First-principles data

Calculations on Ga7Sb5As2 [R3m, #160] (at a pressure of 2 GPa) with PET-OMAD-S+D3(BJ) (machine-learned potential) yield a lowest optical phonon at the zone centre (negative if imaginary) of 24.36 cm⁻¹. Calculations on D019 MoIr3 with GGA-PBEsol yield a lowest optical phonon at the zone centre (negative if imaginary) of 105.3 cm⁻¹. With SevenNet-0 (machine-learned potential), we obtain for ZnRhF6 [R-3] (+2.4% biaxial strain in the (0001) plane) a lowest optical phonon at the zone centre (negative if imaginary) of 94.29 cm⁻¹. Calculations on Al3PAsSb [P3m1, #156] with r²SCAN yield a lowest optical phonon at the zone centre (negative if imaginary) of 41.90 cm⁻¹.